Simulation summary

[TASK] TlSbF₆ (thallium hexafluoroantimonate) in #12, (100) facet, thickness t = 3.8 Å: calculated lowest direct band-gap energy E_dir = 6.702 eV